DFT results

crystal  space group  case  method  result
LiEuAlF₆  F-43m, cubic  -  HSE  Eg^HSE06 4.53 eV
HfIrBe  P6₃/mmc, hexagonal  -  r²SCAN  volumetric mass density 14.16 g/cm³; energy relative to competing phases 194 meV atom⁻¹; E_coh per atom 6.45 eV atom⁻¹; total density of states (TDOS) at EF 0.44 per eV per atom
NaEuPS₄  Ama2, orthorhombic  -  r2SCAN+U, with Eu²⁺ and U = 5 eV  band gap calculated using r²SCAN+U with explicit 4f electrons 2.18 eV
Sr3MnN3  P63/m  double counting: fixed, kelvin: 600  PBEsol+DMFT at 600 K with a fixed double counting, paramagnetic  DMFT spectral gap in the paramagnetic state 0.0 eV; m*/m_band (DMFT) 2.9; Sommerfeld constant per formula unit calculated within DMFT 47.3 mJ/(mol K²); largest dynamically screened local magnetic moment along a single axis in the paramagnetic phase (DMFT) 1.7 Bohr magnetons; maximum DMFT instantaneous local moment √⟨m_z²⟩ 2.28 Bohr magnetons